First-principles data

NaLiSbNbO6 in No. 146 was studied in PBE+rVV10L (remark: doubtful: it includes the strain energy of another functional's geometry), where its excess enthalpy over a mechanical mixture of R3 Li2SbNbO6 and R3 Na2SbNbO6 equals 20.12 meV per atom.